DFT results

At the vdW-DF-cx level, Ti2Cl3I3 (Pm) (+0.75% uniaxial strain along [010]) shows a mean atomic volume of 30 Å³/atom. At the GGA-PBE level, CsO3Cl (Pmn21) (+4.5% biaxial strain in the (100) plane) shows an electron effective mass m* of 1.86 m₀.